Simulation summary

compound & space group & method & mean Bader charge (La) [e] & mean Bader charge (C) [e] & mean Bader charge (Se) [e] \\
\hline
C1 La2 Se1 & R3̄m & r2SCAN & 1.69 & -2.06 & -1.33 \\